compound	system	method	remark	result
gas-phase complex formed by MoOCl₄ and Si(OH)₂(OSiH₃)₂ before they react to give MoO(OSi(OH)(OSiH₃)₂)Cl₃ with loss of HCl	singlet; second reactant: a molecular model of a geminal silanol; surface modeled: silica	PBE0-D3(BJ)//ωB97X-D3(BJ)	not checked against measurements	enthalpy at 298 K relative to the separated reactants -66.0 kJ/mol
the gas-phase reaction Ru(EtCp)Et(CO)2 → Ru(EtCp)H(CO)2 + C2H4	-	ωB97M-V//PBE0-D3(BJ)	not checked against measurements	reaction enthalpy at 298 K 57.4 kJ/mol; Gibbs energy of reaction at 298 K and 1 bar 9 kJ/mol; Gibbs energy of reaction at 500 K and 1 bar -25 kJ/mol; Gibbs energy of reaction at 700 K and 1 bar -59 kJ/mol